1. ScIr2Ga4 [R-3m]: PET-MAD-S 1.6 (machine-learned potential) formation energy per atom -0.69 eV atom⁻¹